Computed values

Task: estimate the CCSD(T)//ωB97X-D3(BJ) result for (CuH)2(g) → 2 CuH(g) (remark: not checked against measurements).
Answer: bond strength (BDE, 0 K) 1.38 eV

Task: estimate the CCSD(T)//ωB97X-D3(BJ) result for the loss of NH₂ from SbH₂(NH₂) to give SbH₂ in the gas phase (remark: not checked against measurements).
Answer: bond strength (BDE, 0 K) 2.55 eV